{"compound": "Si", "system": "substitutional N, charge 0, spin 1/2, about C3v symmetry, nucleus: Si with 4 Si at 2.35 to 2.36 Å, 5.83 Å from the atom with the most spin, mean of 3 alike", "method": "hybrid DFT (HSE06)", "remark": "the isotropic part lacks core polarization", "isotropic HFCC of ²⁹Si [MHz]": -17.7, "b(²⁹Si) (A∥ = a + 2b) [MHz]": -1.98}